Simulation summary

Q: What does DFT (PBEsol) give for Mg₂ScTa (Pmm2, orthorhombic)?
A: The lattice constant a is 2.901 Å, the lattice constant b is 5.275 Å and the lattice constant c is 5.258 Å.